First-principles data

Calculations on Cs2MgP2S6 in P2_1/c with DD-r²SCANH with spin-orbit coupling yield a computed band gap of 5.2 eV.

Calculations on the (0001) facet of Ba3Si6O12N2 in R-3 with r2SCAN yield a specific surface energy of 0.8 J m⁻².

Calculations on CsAl2SbTe2 in P-4m2 with HSE06+D3 yield an E_f of -0.7 eV per atom.

With a fit to the RPA's screening (on r²SCAN's bands), we obtain for Li4Sr4Ga3AlN8 in P-1 a screening parameter of 1.32 Å⁻¹.